Relaxed structures from a DFT study of an extra O atom in amorphous ZrB2

They can include metastable forms, forms that only their symmetry keeps from distorting, and reference structures, such as a clean host or a free molecule. Many lattices were held, and may come from another functional. Learned potentials proposed many of the starting structures, and made any amorphous part.

A cell of the glass after its guest was taken out (80 B and 40 Zr atoms), relaxed in r2SCAN:
120
Lattice="11.0533 -0.38 -0.2934 -0.3761 11.1121 -0.1109 -0.2906 -0.1095 11.0162" pbc="T T T"
B 6.163 10.37 -0.228
B 1.462 8.847 -0.114
B 10.035 1.308 -0.012
Zr 6.482 5.155 -0.022
Zr 7.435 8.203 0.008
B 8.786 6.145 0.234
B 1.744 10.419 0.178
Zr 3.9 9.235 0.267
B 10.275 10.726 0.324
B 0.102 3.021 0.376
B 3.297 0.465 0.489
B 9.649 9.16 0.469
B 1.921 7.351 0.592
B 1.832 3.187 0.779
Zr 0.175 5.318 1.026
B 9.586 7.458 1.087
B 2.981 1.96 1.17
Zr 8.87 3.352 1.151
Zr 5.482 1.136 1.341
B 6.02 9.794 1.415
Zr 8.409 0.222 1.477
B 3.179 7.486 1.933
B 2.034 6.23 2.118
B 6.846 3.88 2.306
Zr 0.95 8.63 2.303
Zr 0.263 1.812 2.378
B 5.546 5.003 2.428
B 3.773 5.915 2.363
B 10.264 6.708 2.489
Zr 5.425 7.661 2.497
B 4.689 10.046 2.53
B 7.486 2.326 2.819
Zr 7.949 6.281 2.764
Zr 2.83 3.754 2.929
B 3.35 8.93 2.939
Zr 9.114 9.179 3.017
Zr 3.039 0.215 3.051
B 10.153 5.078 3.07
B 6.355 10.087 3.126
B 9.168 1.97 3.305
B 10.388 3.325 3.342
B 0.698 6.342 3.297
B 5.428 0.308 3.687
B 9.788 0.36 3.743
B 4.634 5.413 3.77
Zr 5.469 2.953 4.024
B 0.909 3.212 4.092
B 6.88 8.769 4.194
B 1.611 1.696 4.334
B 0.434 0.279 4.358
Zr 2.878 6.786 4.549
B 2.242 9.217 4.459
Zr 8.351 3.98 4.644
B 0.584 9.793 4.6
B 3.289 1.995 4.709
Zr 7.546 0.711 4.929
Zr 10.46 7.228 4.854
Zr 4.617 9.523 4.996
B 4.566 0.849 5.099
B 8.157 8.044 5.051
B 2.079 3.118 5.432
B 4.38 4.868 5.407
B 8.192 6.354 5.379
Zr 10.645 1.796 5.505
Zr 0.468 4.973 5.5
Zr 5.955 6.857 5.633
B 5.901 4.343 6.001
B 6.976 9.175 6.005
Zr 2.426 0.153 6.077
Zr 9.952 10.044 6.138
B 6.779 2.885 6.164
B 2.81 4.699 6.213
B 2.589 8.687 6.202
B 9.322 5.509 6.259
B 0.954 9.08 6.349
B 6.072 10.543 6.553
B 8.445 2.51 6.677
B 9.633 3.843 6.722
B 5.001 0.224 6.76
Zr 4.408 2.638 6.874
B 10.444 6.376 7.128
B 3.768 7.817 7.061
B 7.625 10.464 7.114
B 9.018 0.868 7.207
Zr 8.359 7.784 7.564
B -0.153 8.399 7.6
Zr 1.68 6.638 7.704
B 1.073 0.859 7.824
Zr 7.495 4.682 7.798
B 10.596 0.841 7.856
Zr 1.641 3.431 7.952
B -0.251 5.152 8.006
Zr 4.492 5.492 7.992
Zr 6.769 1.359 8.195
Zr 5.469 9.072 8.338
B 4.25 0.454 8.376
B 2.629 1.113 8.37
B 10.289 9.044 8.528
Zr 1.75 9.649 8.619
Zr 9.774 2.791 8.969
B 6.433 6.774 8.976
B 3.523 7.579 9.067
B 5.861 3.442 9.171
Zr 8.587 10.525 9.333
B 0.607 5.04 9.466
B 7.971 6.283 9.59
Zr 10.45 6.953 9.7
B 7.583 3.312 9.829
B 5.06 0.028 9.901
B 4.98 7.054 9.864
B 2.01 7.619 9.92
Zr 3.844 2.442 10.016
B 8.517 4.736 10.12
Zr 0.946 1.137 10.28
B 8.094 1.627 10.317
B 0.991 3.651 10.31
B 6.69 0.698 10.484
B 6.29 2.428 10.546
B -0.212 9.843 10.486
Zr 2.776 5.486 10.741

A cell of the glass with one added O atom (80 B, 1 O and 40 Zr atoms), relaxed in r2SCAN:
121
Lattice="11.3986 0.0145 -0.1696 0.0147 10.743 -0.0001 -0.1685 -0.0008 11.0646" pbc="T T T"
B 4.033 2.192 0.092
B 7.467 8.709 0.227
B 9.212 0.066 0.293
B 2.485 2.938 0.347
B 4.126 6.045 0.402
B 8.928 6.101 0.478
B 1.305 10.207 0.477
B 11.206 3.635 0.643
B 8.745 7.773 0.775
B 6.123 9.541 0.81
B 6.427 0.523 0.893
B 8.084 1.165 1.027
B 6.682 4.552 1.03
B 10.433 5.344 1.063
Zr 1.671 5.327 1.166
B 5.03 1.475 1.26
Zr 10.969 1.141 1.39
Zr 6.17 7.011 1.398
O 1.116 7.429 1.416
Zr 3.036 8.368 1.535
B 1.245 2.968 1.557
Zr 8.82 3.586 1.615
Zr 4.493 3.888 1.782
B 5.109 10.555 1.849
Zr 2.782 1.054 1.993
B 3.972 6.256 2.084
B 1.073 10 2.124
Zr 8.328 9.719 2.227
B 10.983 5.217 2.526
B 6.747 4.939 2.664
B 11.08 9.777 2.878
B 2.04 3.622 2.96
Zr 8.971 6.567 2.995
Zr 6.589 1.6 3.141
B 9.373 1.677 3.13
B 4.462 7.367 3.318
Zr 0.654 7.341 3.462
B 10.277 0.332 3.579
B 1.011 4.928 3.591
B 7.584 4.104 3.831
B 5.79 4.098 3.94
B 8.587 2.821 4.022
Zr 5.065 9.673 4.046
B 2.969 2.732 4.059
B 10.838 5.338 4.111
B 3.066 7.984 4.187
B 3.579 1.13 4.294
Zr 0.216 2.76 4.252
Zr 3.316 5.453 4.258
B 7.767 8.379 4.339
B 7.512 10.064 4.537
B 4.651 2.982 4.584
Zr 1.707 9.975 4.582
Zr 6.41 6.304 4.805
Zr 10.011 9.147 4.942
B 10.414 6.76 5.068
B 5.058 1.262 5.261
B 2.087 1.55 5.396
B 8.649 7.171 5.445
B 2.142 7.278 5.545
B 6.67 0.413 5.574
Zr 9.175 1.138 5.559
B 5.154 4.467 5.56
Zr 9.157 4.627 5.592
B 3.468 0.526 5.88
Zr 6.72 2.811 5.929
B 0.476 7.755 5.864
Zr 0.803 5.177 6.145
Zr 4.207 8.233 6.442
B 1.049 2.404 6.613
B 10.804 3.039 6.595
B 4.75 5.794 6.623
Zr 3.42 3.21 6.734
Zr 7.357 8.99 6.76
B 3.049 6.002 6.873
B 7.82 6.438 6.929
B 0.284 9.162 6.859
B 10.731 10.541 7.12
B 6.136 6.808 7.237
B 7.485 0.792 7.3
B 11.097 1.502 7.326
Zr 10.13 7.179 7.454
Zr 5.081 0.413 7.59
B 10.439 4.606 7.599
Zr 1.862 0.232 7.849
B 8.969 10.613 7.753
B 8.788 5.219 7.866
B 2.087 5.157 8.142
Zr 1.7 7.617 8.107
B 6.741 2.079 8.284
Zr 6.488 4.656 8.29
Zr 9.008 2.628 8.366
B 5.176 2.685 8.393
B 0.389 5.52 8.42
B 3.668 9.111 8.595
B -0.105 9.174 8.551
B 5.474 9.136 8.746
B 9.236 9.138 8.803
Zr 0.754 3.122 9.028
Zr 4.594 6.987 9.233
B 4.024 1.856 9.258
Zr 7.755 7.281 9.475
Zr 10.583 0.288 9.609
Zr 7.362 10.625 9.678
Zr 3.57 4.218 9.834
B 1.372 5.638 9.758
B 1.204 9.519 9.842
Zr 10.03 5.03 9.906
B 2.691 8.448 10.044
B 2.571 1.796 10.054
B 1.548 0.502 10.305
B 2.594 6.675 10.445
B 5.924 8.647 10.361
B 10.201 2.71 10.533
Zr 4.095 10.473 10.521
Zr 6.291 2.606 10.675
B 5.643 5.146 10.729
B 8.952 9.206 10.726
B 8.889 1.656 10.759
B 7.453 5.042 10.766
Zr 10.95 7.907 10.781

A cell of the glass after its guest was taken out (80 B and 40 Zr atoms), relaxed in r2SCAN:
120
Lattice="11.3986 0.0145 -0.1696 0.0147 10.743 -0.0001 -0.1685 -0.0008 11.0646" pbc="T T T"
Zr 11.261 8.066 -0.092
B 4.034 2.201 0.115
B 7.453 8.708 0.227
B 9.212 0.061 0.275
B 2.486 2.946 0.383
B 4.076 6.064 0.447
B 1.315 10.119 0.412
B 8.926 6.107 0.484
B 11.25 3.607 0.638
B 8.73 7.775 0.772
B 6.108 9.545 0.803
B 6.431 0.52 0.913
B 6.686 4.555 1.033
B 8.134 1.176 1.096
B 10.504 5.521 1.06
Zr 1.669 5.262 1.164
B 5.022 1.474 1.279
Zr 11.016 1.064 1.356
Zr 6.169 7.012 1.413
B 1.248 2.922 1.595
Zr 8.857 3.605 1.592
Zr 3.134 8.402 1.551
Zr 4.498 3.894 1.808
B 5.09 10.548 1.852
Zr 2.778 1.007 1.968
B 0.971 9.548 1.955
B 3.952 6.256 2.124
Zr 8.341 9.723 2.226
B 11.001 5.199 2.517
B 6.755 4.932 2.67
B 11.063 9.669 2.844
B 9.325 1.614 3.048
B 2.053 3.609 2.986
Zr 8.978 6.581 2.997
Zr 6.599 1.614 3.147
Zr 0.668 7.348 3.425
B 4.474 7.368 3.358
B 10.332 0.308 3.527
B 1.021 4.917 3.596
B 7.608 4.088 3.824
B 8.643 2.817 3.986
B 5.816 4.101 3.954
B 3.002 2.709 4.057
B 10.845 5.327 4.098
Zr 5.051 9.689 4.072
Zr 0.169 2.726 4.2
B 3.087 7.989 4.206
B 3.519 1.075 4.274
Zr 3.324 5.444 4.269
B 7.761 8.377 4.338
B 7.512 10.064 4.539
B 4.666 3.006 4.602
Zr 1.68 9.948 4.607
Zr 6.417 6.306 4.819
Zr 10.005 9.135 4.924
B 10.423 6.749 5.05
B 5.042 1.269 5.245
B 2.084 1.55 5.383
B 8.647 7.177 5.442
Zr 9.169 1.113 5.527
B 2.143 7.273 5.528
B 6.665 0.421 5.563
B 5.171 4.471 5.585
Zr 9.153 4.636 5.601
B 0.478 7.746 5.833
B 3.466 0.512 5.874
Zr 6.731 2.803 5.933
Zr 0.811 5.167 6.145
Zr 4.213 8.238 6.464
B 1.046 2.422 6.588
B 10.809 3.053 6.592
B 4.75 5.801 6.639
Zr 3.43 3.217 6.747
Zr 7.354 8.996 6.755
B 0.281 9.171 6.825
B 3.047 6.01 6.868
B 7.819 6.448 6.944
B 10.725 10.548 7.098
B 7.484 0.799 7.296
B 11.092 1.517 7.311
B 6.127 6.823 7.264
Zr 10.136 7.197 7.443
Zr 5.076 0.416 7.583
B 10.438 4.612 7.603
B 8.963 10.617 7.744
Zr 1.856 0.249 7.826
B 8.794 5.24 7.886
Zr 1.686 7.641 8.099
B 2.105 5.186 8.156
B 6.738 2.075 8.296
Zr 6.473 4.665 8.283
B 11.277 9.22 8.345
Zr 9.005 2.646 8.367
B 5.172 2.683 8.41
B 0.398 5.536 8.408
B 3.651 9.135 8.594
B 5.462 9.115 8.735
B 9.239 9.139 8.79
Zr 0.753 3.145 9.015
B 3.99 1.874 9.24
Zr 4.517 6.994 9.277
Zr 7.743 7.281 9.473
Zr 10.573 0.32 9.58
Zr 7.362 10.627 9.669
B 1.362 5.673 9.761
B 1.168 9.548 9.774
Zr 3.565 4.217 9.866
Zr 10.076 5.066 9.92
B 2.562 1.8 10.081
B 2.642 8.508 10.06
B 1.53 0.518 10.322
B 5.911 8.642 10.359
B 10.185 2.741 10.546
Zr 4.114 10.491 10.51
B 2.444 6.797 10.577
Zr 6.293 2.604 10.687
B 5.667 5.158 10.718
B 8.947 9.193 10.716
B 8.888 1.66 10.771
B 7.473 5.052 10.776

A cell of the glass with one added O atom (80 B, 1 O and 40 Zr atoms), relaxed in r2SCAN:
121
Lattice="11.3986 0.0145 -0.1696 0.0147 10.743 -0.0001 -0.1685 -0.0008 11.0646" pbc="T T T"
B 8.941 9.189 -0.01
B 4.017 2.199 0.12
Zr 11.052 8.133 0.189
B 9.221 0.04 0.307
B 7.338 8.715 0.333
B 2.461 2.946 0.373
B 1.302 10.073 0.387
B 4.06 6.043 0.451
B 0.012 3.35 0.618
B 8.799 6.086 0.614
B 8.579 7.752 0.921
B 6.002 9.548 0.897
B 6.413 0.537 0.965
B 6.71 4.568 1.063
Zr 1.611 5.239 1.131
B 10.436 5.785 1.147
B 8.173 1.208 1.206
Zr 11.044 1.007 1.336
B 5.008 1.506 1.292
Zr 6.126 6.997 1.476
Zr 3.159 8.415 1.517
B 1.24 2.862 1.62
Zr 8.919 3.618 1.59
Zr 4.47 3.901 1.807
B 5.043 10.605 1.884
Zr 2.763 1.01 1.98
B 1.047 9.585 1.993
B 3.881 6.249 2.121
Zr 8.312 9.752 2.305
B 10.978 5.165 2.498
B 6.765 4.927 2.703
B 11.087 9.633 2.824
B 9.249 1.544 3.005
B 2.029 3.58 2.982
Zr 8.956 6.561 3.053
Zr 6.6 1.679 3.156
Zr 0.69 7.305 3.404
B 4.465 7.356 3.353
B 10.336 0.283 3.506
B 1.005 4.886 3.576
B 7.618 4.069 3.846
B 3.018 2.715 4.041
B 8.681 2.804 3.996
B 5.82 4.113 3.959
B 10.849 5.285 4.087
Zr 5.057 9.699 4.081
Zr 0.096 2.682 4.194
B 3.106 7.975 4.222
B 3.53 1.089 4.273
Zr 3.334 5.414 4.255
B 7.785 8.374 4.39
B 4.666 3.029 4.602
Zr 1.68 9.982 4.553
B 7.505 10.053 4.612
Zr 6.431 6.309 4.853
Zr 10.039 9.095 4.926
B 10.444 6.718 5.036
B 5.04 1.286 5.251
B 2.095 1.583 5.341
B 8.667 7.132 5.448
B 2.177 7.223 5.513
B 6.639 0.439 5.592
Zr 9.155 1.067 5.556
B 5.168 4.487 5.58
Zr 9.172 4.607 5.594
B 0.505 7.669 5.792
B 3.472 0.522 5.861
Zr 6.718 2.841 5.953
Zr 0.823 5.134 6.132
Zr 4.21 8.241 6.483
B 1.08 2.451 6.558
B 10.829 3.062 6.582
B 4.779 5.807 6.668
B 0.576 9.164 6.652
Zr 3.434 3.217 6.754
Zr 7.41 9.035 6.789
B 11.078 10.601 6.777
B 3.072 5.986 6.856
B 7.864 6.468 7.01
B 11.149 1.5 7.187
B 7.373 0.867 7.303
B 6.151 6.839 7.299
Zr 10.18 7.171 7.44
B 9.751 9.599 7.506
Zr 5.032 0.428 7.6
B 10.455 4.579 7.619
Zr 1.916 0.234 7.842
B 8.802 5.136 7.85
B 8.711 0.11 7.873
B 2.14 5.118 8.131
Zr 1.707 7.582 8.092
B 6.692 2.114 8.322
B -0.009 9.281 8.285
Zr 9.001 2.619 8.364
Zr 6.496 4.694 8.362
B 0.438 5.477 8.403
B 5.137 2.717 8.454
B 3.657 9.143 8.607
B 5.46 9.129 8.789
Zr 0.751 3.107 9.021
B 3.952 1.867 9.244
Zr 4.526 6.999 9.308
Zr 10.473 0.197 9.485
Zr 7.804 7.363 9.545
O 9.949 7.236 9.55
B 1.413 5.637 9.726
B 1.085 9.49 9.741
Zr 7.295 10.626 9.785
Zr 3.566 4.201 9.863
Zr 10.082 5.136 9.954
B 2.598 8.523 10.049
B 2.534 1.778 10.111
B 1.457 0.507 10.316
B 5.821 8.642 10.442
B 10.18 2.674 10.508
Zr 4.068 10.503 10.531
B 2.447 6.779 10.574
Zr 6.321 2.615 10.725
B 8.87 1.634 10.807
B 5.622 5.145 10.786
B 7.457 5.062 10.762
